First-principles data

Pt<sub>5</sub>PdCu<sub>6</sub>(001) (P2/m), 13.0 Å film / HSE12s / work function 5.24 eV
Mg<sub>5</sub>Cu, (10-10)-oriented slab, about 9 Å thick ({11-20} on the underlying hexagonal axes) / r2SCAN / work function 3.53 eV
Ta<sub>4</sub>CoP(101) (P4/mcc), 5.7 Å film / HSE06 / work function 4.15 eV
Ru<sub>5</sub>Rh(100) (C2/m), 12.3 Å film / HSE06 / work function 5.12 eV
Au<sub>2</sub>Bi<sub>3</sub>(0001) (P6<sub>3</sub>/mmc), 13.3 Å film / HSE06 / work function 4.20 eV
La<sub>2</sub>BiTe(101) (I4<sub>1</sub>/amd), 11.6 Å film / HISS / work function 3.22 eV
V<sub>3</sub>Cr<sub>5</sub>(110) (P4/mmm), 6.1 Å film / HISS / work function 4.90 eV
AuCu<sub>2</sub>Sn<sub>3</sub>(10-10) (P-3m1), 3.6 Å film / r2SCAN / work function 4.48 eV
PtPd5 (C2/m), (010) surface, 8.2 Å film / optB86b-vdW / work function 5.12 eV
LaAg5Zn7 (C2), (100) surface, 9.1 Å film / HSE06 / work function 4.04 eV
CaCu<sub>2</sub>Zn<sub>2</sub>(100) (I4/mmm), 8.2 Å film / PBEsol / work function 3.78 eV
Ir<sub>2</sub>CoGe<sub>4</sub>(110) (C2/m), 9.8 Å film / HISS+SOC / work function 4.78 eV
Pd<sub>2</sub>Si(311) (Fm-3m), 11.9 Å film / LDA / work function 4.87 eV; vs experiment: Pd2Si (P-62m): work function 5.1 eV (approximate mid-value of reported values)
Ca<sub>5</sub>ZnPb<sub>3</sub>(10-10) (P6<sub>3</sub>/mcm), 8.1 Å film / HSE06 / work function 4.01 eV
Cr<sub>4</sub>Al, (110)-oriented slab, about 9 Å thick ({310} on the underlying cubic axes) / rev-vdW-DF2 / work function 4.13 eV
GeSb2Te4 (R-3m), (10-11) surface, 11.0 Å film / PBEsol / work function 4.36 eV
ZrCl, neutral Cl<sub>Zr</sub> in a sheet, 36-atom cell / SOGGA (remark: doubtful) / work function 4.36 eV
HfTiMoNi(110) (P4mm), 6.7 Å film / r2SCAN / work function 4.25 eV
MgScNi(001) (Cmcm), 5.7 Å film / HSE06 / work function 3.66 eV
W<sub>2</sub>MoN<sub>3</sub>(11-20) (P-6m2), 4.3 Å film / PBEsol / work function 4.39 eV
Ni<sub>3</sub>N(11-20) (P6<sub>3</sub>22), 4.5 Å film / GAM / work function 4.47 eV
HfN (P63/mmc), (10-10) surface, 5.4 Å film / PBEsol (remark: doubtful) / work function 3.90 eV; vs experiment: HfN (Fm-3m): work function 3.7 eV
VFePt<sub>2</sub>(100) (Pmmn), 8.6 Å film / BEEF-vdW (remark: doubtful) / work function 5.07 eV
Mg<sub>2</sub>RhAu(110) (P4/mmm), 13.7 Å film / PBEsol / work function 4.38 eV